DFT results

Fe$_3$Ni$_3$Sb$_2$As in #174 by SevenNet-0 (machine-learned potential) (remark: not the ground state) → highest Gamma-point phonon wavenumber of the calculated cell 284.8 cm^-1
PbTiO$_3$ (lead(II) titanate) in #74 by BEEF-vdW → highest Gamma-point phonon wavenumber of the calculated cell 755.1 cm^-1
InGaGe$_2$O$_7$ in #74 by MACE-MPA-0 (machine-learned potential) → highest Gamma-point phonon wavenumber of the calculated cell 797.6 cm^-1
SrCaTiPtO$_6$ in #82 by DFT-PBEsol → highest Gamma-point phonon wavenumber of the calculated cell 794.7 cm^-1
fluorite zirconium(IV) oxide by DFT-r2SCAN → highest Gamma-point phonon wavenumber of the calculated cell 691.0 cm^-1
NiO (nickelous oxide) in #166, -3% uniaxial strain parallel to [1-100] by PET-OMat-S (machine-learned potential) → highest Gamma-point phonon wavenumber of the calculated cell 534.4 cm^-1, total energy per atom referenced to zero strain 6.214 meV per atom, longitudinal stress in uniaxial tension (+) or compression (−) -7.071 GPa
MgCu$_2$SiS$_2$TeSe in #1 by DFT-r2SCAN → highest Gamma-point phonon wavenumber of the calculated cell 473.0 cm^-1, mixing energy relative to MgCu$_2$SiS$_2$Se$_2$ and MgCu$_2$SiS$_2$Te$_2$ in the C2 structure 6.890 meV per atom
frankdicksonite (barium difluoride) by DFT-PBEsol → highest Gamma-point phonon wavenumber of the calculated cell 317.2 cm^-1
LaNiMnGe$_2$ in #22 by MACE-MPA-0 (machine-learned potential) → highest Gamma-point phonon wavenumber of the calculated cell 226.4 cm^-1
NaLiH$_2$Se$_2$ in #1 by DFT-PBEsol → highest Gamma-point phonon wavenumber of the calculated cell 2265 cm^-1, mixing energy relative to LiHSe and NaHSe in the Cc structure -1.947 meV per atom
Zr$_6$Ta$_3$IrRh$_2$ in #65 by PET-MAD-S 1.6 (machine-learned potential) → highest Gamma-point phonon wavenumber of the calculated cell 211.1 cm^-1, mixing energy relative to Zr$_2$TaRh and Zr$_2$TaIr in the P4/mmm structure -3.876 meV per atom
Cu$_2$FeI$_4$ in #121 by DFT-r2SCAN → highest Gamma-point phonon wavenumber of the calculated cell 203.1 cm^-1, maximum local spin moment 3.454 μ_B
CaZn2Ga2 in Fmmm by PET-OMAD-S (machine-learned potential) → highest Gamma-point phonon wavenumber of the calculated cell 239.8 cm^-1
SnO$_2$ (tin(IV) oxide) in #72 by DFT-PBEsol → highest Gamma-point phonon wavenumber of the calculated cell 846.6 cm^-1
Cd$_2$ZnSe$_3$ in #9 by Stillinger-Weber (force field) → highest Gamma-point phonon wavenumber of the calculated cell 311.8 cm^-1
rock-salt cadmium monosulfide in #225 by DFT (LDA) → highest Gamma-point phonon wavenumber of the calculated cell 256.4 cm^-1
K4Li4Te3Se in Pm by DFT-HSE06 → highest Gamma-point phonon wavenumber of the calculated cell 312.1 cm^-1
CoNiAs in #129 by DFT-r2SCAN → highest Gamma-point phonon wavenumber of the calculated cell 349.3 cm^-1
Sr$_2$Ru in #225 by DFT-r2SCAN → highest Gamma-point phonon wavenumber of the calculated cell 146.6 cm^-1
Na$_2$NiPd$_2$Se$_4$ in #69 by vdW-DF3-opt2 → highest Gamma-point phonon wavenumber of the calculated cell 289.1 cm^-1
MgCd$_5$Te$_6$ in #6 by DFT-HSE06 → highest Gamma-point phonon wavenumber of the calculated cell 249.3 cm^-1, mixing energy relative to MgTe and CdTe in the R3m structure 0.952 meV per atom
Mg$_2$Au$_2$AlGa in #115 by PET-OMAD-S (machine-learned potential) → highest Gamma-point phonon wavenumber of the calculated cell 279.5 cm^-1, mixing energy relative to MgAuGa and MgAuAl in the F-43m structure -0.182 meV per atom
ZnSe (zinc monoselenide) in #136 by DFT-PBEsol → highest Gamma-point phonon wavenumber of the calculated cell 232.9 cm^-1
Hf2H4Se3S in Cm by rVV10 (remark: doubtful: the differences between the cells may be largely numerical noise or rounding) → highest Gamma-point phonon wavenumber of the calculated cell 4276 cm^-1